Calculated properties

At the rVV10 level, a sheet of CdSbI (P21/m) (1 layer) shows a formation enthalpy of -0.37 eV atom⁻¹.
According to HSE06, monoclinic Sc8Ir2Cu3AuIn2 (Pm) has a formation enthalpy of -0.67 eV atom⁻¹.
At the MACE-MPA-0 (machine-learned potential) level, cubic beryllium mercury sulfide Be3HgS4 (P-43m) shows a formation enthalpy of -0.71 eV atom⁻¹.
According to PET-OMAD-S (machine-learned potential), monoclinic indium gallium sulfide InGaS2 (P2_1/m) has a formation enthalpy of -0.49 eV atom⁻¹.
According to LDA, orthorhombic NbRhNi2 intermetallic (Pmmn) (remark: doubtful: it includes the strain energy of another functional's geometry) has a formation enthalpy of -0.38 eV atom⁻¹.
According to OFR2, cubic zirconium aluminum oxide Zr3Al2O (P4_132) (remark: doubtful: it includes the strain energy of another functional's geometry) has a formation enthalpy of -1.29 eV atom⁻¹.
At the PBEsol level, V12As3P (Fm-3) shows a formation enthalpy of -0.56 eV atom⁻¹.
According to SCAN+rVV10, tetragonal In2AlPAs2 (I-4m2) (remark: doubtful: it includes the strain energy of another functional's geometry) has a formation enthalpy of -0.39 eV atom⁻¹.
According to GAM, monoclinic niobium carbide Nb10C7 (C2/m) (remark: doubtful: it includes the strain energy of another functional's geometry) has a formation enthalpy of -0.13 eV atom⁻¹.
At the GAM level, monoclinic Ba2CaMgPt4Ga4 (C2/m) (remark: doubtful: it includes the strain energy of another functional's geometry) shows a formation enthalpy of -0.54 eV atom⁻¹.
According to PBEsol, tetragonal HfTiNbSn intermetallic (P4mm) has a formation enthalpy of -0.30 eV atom⁻¹.
At the PBEsol level, monoclinic aluminum gallium carbide AlGa7C6 (Pm) (remark: doubtful: it relaxed to a cell whose proportions differ from the given one's by over 8%) shows a formation enthalpy of 0.43 eV atom⁻¹.